Simulation summary

Calculations on monoclinic Co$_2$GeSi in P2$_1$ with TPSS yield a computed band gap of 0.00 eV.
Calculations on antimony at the selenium position (SbSe) (site 2 of 3) in trigonal SnPt$_2$Se$_6$ in P$\bar{3}$m1 (x_Sb = 16.7%) with DFT-LDA (remark: doubtful: it relaxed to a cell whose proportions differ from the given one's by over 8%) yield a mean density of states in a window of roughly ±0.4 eV centred on E$_F$ of 0.389 states/eV per atom.
With TPSS, we obtain for indium at the zinc position (InZn) (next to 4 Se) in trigonal MgZn$_3$S$_2$Se$_2$ in P3m1 (1 of 12 replaced) (remark: doubtful: it includes the strain energy of another functional's geometry) a substitutional energy of 1.53 eV.
With PBE+D3(BJ), we obtain for the (10-10) surface of LiGaS2 in P-3m1 (15.3 Å film) (remark: doubtful: it includes the strain energy of another functional's geometry) an E$_{surf}$ of 0.81 J/m^2.
With AM05, we obtain for TiCoNiSi6 in P3m1 a mean density of states in a window of roughly ±0.4 eV centred on E$_F$ of 0.271 states/eV per atom.
In experiments on Ti (P63/mmc), the work function is 4.14 eV (mean of literature values, contact potential). Calculations on the (10-10) surface of Ti in P6/mmm (14.5 Å film) with GGA-PBE yield an E$_{vac}$ − E$_F$ of 3.49 eV.
Calculations on the (0001) facet of rhombohedral W$_2$Mo$_5$ in R$\bar{3}$m (12.7 Å thick film) with GGA-PBE yield an E$_{vac}$ − E$_F$ of 3.97 eV.
Calculations on a neutral vacant tungsten site (VW) (next to 6 S) in trigonal WSeS in P$\bar{3}$m1 (36-atom simulation cell, with respect to the elemental phases) with rev-vdW-DF2 (remark: doubtful: it includes the strain energy of another functional's geometry) yield a defect formation energy of 5.66 eV.